Relaxed structures from a DFT study of the gas-phase addition VOCl3 + SiH2Cl2 → V(SiH2ClO)Cl4

They can include metastable forms and fragments. Learned potentials proposed many of the starting structures.

A free molecule (5 Cl, 2 H, 1 O, 1 Si and 1 V atoms, singlet), relaxed in ωB97X-D3(BJ):
10
pbc="F F F"
V -0.264 1.109 -0.745
Cl -2.001 -0.32 -0.682
Cl -0.131 0.635 -2.847
Cl 1.135 2.741 -1.058
Cl -1.506 2.444 0.414
O 0.697 0.123 0.207
Si 0.412 -1.372 0.953
H -0.671 -1.191 1.928
H 0.189 -2.368 -0.103
Cl 2.139 -1.802 1.933
